Computed values

Calculations on Co at the B position (Co_B) in BN in F-43m, No. 216 (charge +1, spin 1/2, about Cs symmetry, nucleus: B with 4 N at 1.55 to 1.56 Å, 2.64 Å from the atom with the most spin, mean of 2 alike) with HSE06 (remark: in a test radical the isotropic part was over 25% off the all-electron value) yield a smallest-magnitude principal value of the ¹¹B hyperfine tensor of 4.73 MHz, a boron-11 HFC principal value (second largest in magnitude) of 4.93 MHz, a ¹¹B hyperfine tensor eigenvalue of largest magnitude of 8.82 MHz and a part of the ¹¹B hyperfine constant a_iso due to core-electron spin polarization of -0.53 MHz.